| Compound | Space group | Case | Theory | Remark | Result |
|---|---|---|---|---|---|
| InGaZnO4 | P2/m | H–F complex (H_i–F_i), chemically ordered cations, lowest-energy relaxed structure in each charge state | DD-r2SCAN | not checked against measurements | lowest principal elastic dipole moment at charge 0 (positive sign: defect expands the lattice) 9.1 eV; second-largest principal component of the elastic dipole tensor for charge state 0 (positive if the defect expands the lattice) 18.1 eV; largest eigenvalue of the defect force-dipole tensor at charge 0 (positive when the defect expands the lattice) 19.7 eV |
| alpha-quartz SiO2 | P3221 | interstitial Na, net spin 0 μB at charge +1 and 1 μB at charge 0 | HISS | one charge is never the lowest (negative U); this method missed its lab check | transition level ε(0/+1) measured from the VBM 8.30 eV; transition level ε(0/+1) measured down from the CBM 0.67 eV |